Computed values

1. Bi2 Pd3 S2 (C2/m, no. 12): GGA-PBE density of states within about 0.4 eV of the Fermi level 0.339 states/eV per atom
2. Ge3Si3N8 (Pm), at 2 GPa: GGA-PBEsol hole mass (harmonic mean over directions) 1.293 m_e
3. ordered MgZr0.5Ti0.5S3 (R3, no. 146), -3% strain along [11-20], no Poisson relaxation: GGA-PBE (remark: without LO-TO splitting) highest zone-center phonon frequency 360 cm-1
4. Ni3 Pt1 (Pmmm, no. 47): SevenNet-0 (machine-learned potential) volume 12.2 Å³/atom